compound	symmetry	case	method	remark	harmonic mean of the directional hole effective masses [m₀]
CsPbCl2Br perovskite	P4/mmm	-	revPBE+D3(BJ)	-	0.210
Na3SbSeS3	R3m	-0.75% biaxial strain in the (0001) plane	DFT-LDA	-	0.870
SnZn3O4	C2/m	-	DFT-LDA	-	1.104
MgZn3O4	Pmm2	-0.75% biaxial strain in the (001) plane	SCAN	doubtful	0.709